Calculated properties

Tc2Cr3C4 (R3m, rhombohedral), (0001) slab, no spin; DFT (r2SCAN); work function φ: 4.3 eV
FeLiRb2F6 (Fm-3m, cubic); DFT (r2SCAN); formation energy per atom: -3.0 eV per atom